DFT results

At the hybrid DFT (HSE06) level, the Ta-Zn pair (Ta_Sn–Zn_Sn) in cassiterite (stannic oxide) (q = 0, S = 1/2, approximate Cs symmetry) shows a total spin population on the O atoms of 1.02 electrons, a total spin population on the Sn atoms of -0.01 electrons, a total spin population on the Ta atoms of 0.00 electrons and a total spin population on the Zn atoms of 0.00 electrons. At the DD-PBE0 on HSE06 geometries level, Ta on Zr's site next to Y on Zr's site in monoclinic ZrO2 (P21/c) (charge +1, spin 1/2, about C1 symmetry) shows a total spin population on the O atoms of 1.04 electrons, a total spin population on the Ta atoms of 0.00 electrons, a total spin population on the Y atoms of -0.01 electrons and a total spin population on the Zr atoms of -0.04 electrons.